Computed values

| compound | symmetry | case | theory | mean distance from Ba to its 6 nearest neighbours [Å] | mean distance from Sr to its 6 nearest neighbours [Å] |
|---|---|---|---|---|---|
| Ba2Sr2SeSTe2 | Pm | 2 + 2 superlattice | HSE06 hybrid DFT | 3.344 | 3.285 |